Simulation summary

LDA predicts that a free-standing 2D crystal of MoTe2 (space group P-6m2) (1-layer slab) has a conduction-band effective mass of 0.52 m_0.
LDA predicts that SrGe2I3Br3 (space group Cm) has a conduction-band effective mass of 0.51 m_0.
r2SCAN predicts that KNa2Au3C6 (space group C2/m) has a conduction-band effective mass of 0.33 m_0.
PBEsol gives AlGa4N3As2 (space group P1) a conduction-band effective mass of 0.09 m_0.